Computed values

DD-r²SCANH gives monoclinic Rb2ScSbTe4 in P2/m, #10 a calculated electronic band gap of 1.78 eV.